When interstitial fluorine in amorphous indium gallium zinc oxide (In:Ga:Zn = 4:2:3) (at a site where it rests at charge -1 as a fluoride ion, with F bonded to Zn at 2.04 Å, In at 2.13 Å, Fermi level at the conduction band minimum, against ½F2) is calculated with HSE06 (relaxed in HSE06) (remark: a learned potential made the glass; not checked against measurements; one site in one model), the formation energy of the defect in the -1 charge state is -2.96 eV. We ran rev-vdW-DF2 on one O-for-Si substitution 0.4 Å deep in TaSi<sub>2</sub>(10-12) with Si termination (O relaxes off the site) and found that its O height above the topmost atoms of the clean surface is -0.15 Å, its O off-centering distance is 1.58 Å, its nearest O–Ta separation is 1.94 Å, its Bader charge of the oxygen atom is -1.06 e and its largest host-lattice atomic displacement u<sub>max</sub> is 0.16 Å. We ran HSE06 (partly with r2SCAN force constants) + T-matrix and Boltzmann transport on a hydrogen dopant on an arsenic site (H<sub>As</sub>) in indium arsenide (charge +2, H relaxed off the site, like an interstitial beside a vacancy, no free-carrier scattering, 1e20 defects/cm³) (remark: the same calculation in r2SCAN missed its lab check on dopants that give free carriers; the defect's scattering is probably a little low) and found that its lattice thermal conductivity κ<sub>L</sub> at 300 K including only the force-constant perturbation of the defect is 9.01 W/m-K. We ran rev-vdW-DF2 on SiClOC(CH<sub>3</sub>)(CHC(CH<sub>3</sub>)(O)) adsorbate on the Co/Si-terminated (100) surface of CoSi and found that its net Bader charge of the adsorbate is -0.71 e, its ΔΦ<sub>ads</sub> at an area of 1.17 nm² per adsorbate is -0.47 eV and its highest-frequency harmonic mode of the adsorbate is 3068 cm^-1. When the carbon-aluminum pair (C<sub>O</sub>–Al<sub>In</sub>) in bixbyite indium(III) oxide (charge +2, C1 symmetry, local vibrational mode: the 2nd highest of 7, an asymmetric O-C-O stretch) is calculated with DFT-r2SCAN (remark: its lab check passed, but had no case like this; the structure may be metastable in r2SCAN), the harmonic wavenumber is 1368 cm^-1 and the harmonic vibrational wavenumber after ¹²C → ¹³C isotopic substitution of the defect's C is 1332 cm^-1. We ran ωB97M-V//r2SCAN+rVV10 on the reaction GeH4(g) + H* → GeH3* + H2(g) (exchange with a surface group; the molecule's Ge atom gives one of its own H atoms to the leaving group, and takes the surface's) at a surface Si atom on Si(001)-2x1:H containing one C atom in the subsurface position right below the reaction site (2.36 nm² cell) (remark: not checked against measurements) and found that its E<sub>ads</sub> before reaction (negative = bound) is -0.29 eV, its reaction energy ΔE, separated reactants → separated products is -0.23 eV, its energy of reaction from isolated reactants to adsorbed products, before any product desorbs is -0.28 eV and its desorption energy E<sub>des</sub> (gaseous product) is 0.06 eV. When the removal of one surface atom as ZrF4(g) on initially clean m-ZrO<sub>2</sub>(-111) with an adsorbed HF density of 5.3 × 10¹⁴ cm⁻² (1.33 nm² cell) is calculated with HSE06//r2SCAN+rVV10 (remark: not checked against measurements; a rebuilt layer, which a real surface needn't reach; an upper bound), the energy cost of removal at the easiest site found, with any ligands abstracted from the surface is 5.26 eV. We ran rev-vdW-DF2 on stepped Mo(321) with one Mo atom at a depth of 2.3 Å replaced by Hf and found that its Hf height above the topmost atoms of the clean surface is -2.31 Å, its Hf off-centering distance is 0.02 Å, its nearest Hf–Mo separation is 2.68 Å, its Bader charge of the hafnium atom is 1.06 e and its largest host-lattice atomic displacement u<sub>max</sub> is 0.21 Å. We ran r2SCAN with semicore states on an O atom (bonded to 3 In and 1 Ga at 2.00 to 2.26 Å) in amorphous In-Ga-Zn oxide (In:Ga:Zn = 2:3:1) (defect-free, quenched sample 1) (remark: such values missed their lab check; a learned potential made the glass) and found that its ¹⁷O QCC (C_Q) is -3.81 MHz. When a surface O atom (bonded to H and Hf, and to Hf of the adsorbate; 0.1 Å above the adsorbate-free surface's top heavy atom) beside intact adsorbed HfF4 on monoclinic HfO<sub>2</sub>(-111) hydroxylated to 2.3 bridged and 2.3 terminal OH groups/nm² (coverage 0.76 per nm²) is calculated with HSE06 ΔSCF on r2SCAN+rVV10 geometries (remark: its lab check passed, but had no case like this), the E<sub>B</sub>(O 1s) (adsorbate-free surface E<sub>vac</sub> = 0, calibrated to one experimental line) is 537.01 eV and the O 1s binding energy shift relative to the substrate peak is 1.81 eV. We ran rev-vdW-DF2//r2SCAN+rVV10 on the reaction [C4H10N]H* + RuO4 → [C4H10N]ORuO2(OH)* at a full inhibitor layer of butylamine (bound by BuNH2 → C4H11N*; 1.7 per nm²) on amorphous Si<sub>3</sub>N<sub>4</sub> surface with 4.3 NH<sub>2</sub> nm⁻² and 4.3 NH nm⁻² (1.16 nm² cell) (remark: not checked against measurements; its edge-sharing tetrahedra may be unusually reactive; its electronic state is in doubt; one patch of a glass that a learned potential made; the adsorbed precursor is ionized, so this holds only at about one per cell; the slab has a lower form) and found that its ΔE‡ (from the adsorbed state) is 0.97 eV. When the product complex of the vapor-phase ligand redistribution Pt(CH<sub>2</sub>CHCH<sub>2</sub>)<sub>2</sub> + Al(CH<sub>3</sub>)<sub>3</sub> → Pt(CH<sub>2</sub>CHCH<sub>2</sub>)(CH<sub>3</sub>) + Al(CH<sub>2</sub>CHCH<sub>2</sub>)(CH<sub>3</sub>)<sub>2</sub> (singlet) is calculated with r2SCAN-D4//ωB97X-D3(BJ) (remark: not checked against measurements), the relative enthalpy at 298 K (vs. separated reactants) is -67.4 kJ mol⁻¹.